Simulation summary

Task: estimate the r2SCAN on r2SCAN+rVV10 geometries result for a Cl atom (bonded to Ta of the surface) of the adsorbed product of the step MoO2Cl2 → MoO2Cl* + Cl* on bare cubic TaN(100), distorted (coverage 0.65 per nm²) (remark: the thin slab distorts; the surface is metastable, as it has a lower form; the program warned about the relaxation's electronic state; the product may have lower forms).
Answer: ground-state QTAIM charge of Cl -0.63 e, final-state Bader charge of Cl, including the core-hole charge 0.01 e and Bader electron gain ΔN of the adsorbate in response to core ionization (overestimates the transferred charge) 0.47